At the LAK on r2SCAN geometries level, an In atom (bonded to 5 O; 3.35 Å from the defect) at an O vacancy (charge 0; the missing O was bonded to 2 In and 1 Ga; nearest metals In at 1.4 Å, Ga at 1.8 Å, In at 2.9 Å, In at 3.3 Å and Zn at 3.5 Å) in amorphous In-Ga-Zn-O (In:Ga:Zn = 3:1:1) (remark: such values missed their lab check, which had only other elements; a learned potential made the glass; includes a lasting rearrangement of the glass) shows a C_Q(¹¹⁵In) of 132 MHz.